Simulation summary

- bismuth cadmium manganese oxide Bi₂CdMnO₆ (C2/c, #15): Boltzmann equation in r2SCAN+U proportion of κ_lat due to intermode phonon tunnelling at room temperature (Boltzmann transport, r²SCAN+U) 19.87 %, mean phonon Γ/ω at room temperature (r2SCAN+U BTE) 3.81 %
- ilmenite ZnSnO₃: Boltzmann equation in r2SCAN+U proportion of κ_lat due to intermode phonon tunnelling at room temperature (Boltzmann transport, r²SCAN+U) 5.00 %, lattice thermal conductivity anisotropy κ_max/κ_min at room temperature (r2SCAN+U) 1.28, lattice thermal conductivity κ_l along the lowest-conductivity direction, calculated with r²SCAN+U at room temperature 5.91 W/(m·K), mean relative phonon linewidth at room temperature (r2SCAN+U) 2.3 %, Tr(κ_ph)/3 at room temperature from the phonon Boltzmann equation at the r2SCAN+U level 7.01 W/(m·K)
- triclinic CuWO4 (P-1): Boltzmann equation in r2SCAN+U proportion of κ_lat due to intermode phonon tunnelling at room temperature (Boltzmann transport, r²SCAN+U) 5.00 %, mean phonon Γ/ω at room temperature (r2SCAN+U BTE) 1.70 %
- Co2 O8 Te3 (C2/c, #15): Boltzmann equation in r2SCAN+U proportion of κ_lat due to intermode phonon tunnelling at room temperature (Boltzmann transport, r²SCAN+U) 15.18 %, mean phonon Γ/ω at room temperature (r2SCAN+U BTE) 2.77 %
- O6 Si2 W1 (C2/c, #15): Boltzmann equation in r2SCAN+U proportion of κ_lat due to intermode phonon tunnelling at room temperature (Boltzmann transport, r²SCAN+U) 6.76 %, mean relative phonon linewidth at room temperature (r2SCAN+U) 1.8 %
- Cu4Mo5O17 (P-1): Boltzmann equation in r2SCAN+U proportion of κ_lat due to intermode phonon tunnelling at room temperature (Boltzmann transport, r²SCAN+U) 41.00 %, mean phonon Γ/ω at room temperature (r2SCAN+U BTE) 5.50 %
- chromium hafnium oxide CrHf₂O₆ (P1̄, #2): Boltzmann equation in r2SCAN+U proportion of κ_lat due to intermode phonon tunnelling at room temperature (Boltzmann transport, r²SCAN+U) 3.22 %, mean phonon Γ/ω at room temperature (r2SCAN+U BTE) 1.86 %
- orthorhombic SmCrO₃: Boltzmann equation in r2SCAN+U proportion of κ_lat due to intermode phonon tunnelling at room temperature (Boltzmann transport, r²SCAN+U) 3.64 %, mean phonon Γ/ω at room temperature (r2SCAN+U BTE) 1.50 %
- Au2 Ge1 Ni1 O4 (P2/m, #10): Boltzmann equation in r2SCAN+U proportion of κ_lat due to intermode phonon tunnelling at room temperature (Boltzmann transport, r²SCAN+U) 0.97 %, mean relative phonon linewidth at room temperature (r2SCAN+U) 1.1 %
- ordered inverse spinel Mn₂TiO₄: Boltzmann equation in r2SCAN+U proportion of κ_lat due to intermode phonon tunnelling at room temperature (Boltzmann transport, r²SCAN+U) 9.69 %, mean relative phonon linewidth at room temperature (r2SCAN+U) 3.1 %
- titanium vanadium oxide TiVO₃ (R3c, #161): Boltzmann equation in r2SCAN+U proportion of κ_lat due to intermode phonon tunnelling at room temperature (Boltzmann transport, r²SCAN+U) 2.00 %, mean phonon Γ/ω at room temperature (r2SCAN+U BTE) 1.30 %
- I1 Na1 Ni1 O6 (P312, #149): Boltzmann equation in r2SCAN+U proportion of κ_lat due to intermode phonon tunnelling at room temperature (Boltzmann transport, r²SCAN+U) 1.29 %, lattice thermal conductivity anisotropy κ_max/κ_min at room temperature (r2SCAN+U, BTE) 11.82, lattice thermal conductivity along the least conductive direction at room temperature (BTE, r2SCAN+U) 1.59 W/(m·K), mean phonon Γ/ω at room temperature (r2SCAN+U BTE) 1.07 %, Tr(κ_ph)/3 at room temperature from the phonon Boltzmann equation at the r2SCAN+U level 13.02 W/(m·K)
- pseudobrookite Fe₂TiO₅: Boltzmann equation in r2SCAN+U proportion of κ_lat due to intermode phonon tunnelling at room temperature (Boltzmann transport, r²SCAN+U) 7.62 %, mean relative phonon linewidth at room temperature (r2SCAN+U) 3.1 %
- zinc platinum oxide ZnPt₃O₆ (Cmmm, #65): Boltzmann equation in r2SCAN+U proportion of κ_lat due to intermode phonon tunnelling at room temperature (Boltzmann transport, r²SCAN+U) 0.97 %, lattice thermal conductivity anisotropy κ_max/κ_min at room temperature (r2SCAN+U, BTE) 1.68, lattice thermal conductivity along the least conductive direction at room temperature (BTE, r2SCAN+U) 16.47 W/(m·K), mean phonon Γ/ω at room temperature (r2SCAN+U BTE) 1.32 %, isotropically averaged lattice contribution to the thermal conductivity at room temperature (DFT+U, r2SCAN functional) 22.1 W/(m·K)
- triclinic KGdMo₂O₈: Boltzmann equation in r2SCAN+U proportion of κ_lat due to intermode phonon tunnelling at room temperature (Boltzmann transport, r²SCAN+U) 28.25 %, mean phonon Γ/ω at room temperature (r2SCAN+U BTE) 3.48 %
- yttrium molybdenum oxide YMoO₃ (Pnma, #62): Boltzmann equation in r2SCAN+U proportion of κ_lat due to intermode phonon tunnelling at room temperature (Boltzmann transport, r²SCAN+U) 29.00 %, mean phonon Γ/ω at room temperature (r2SCAN+U BTE) 6.50 %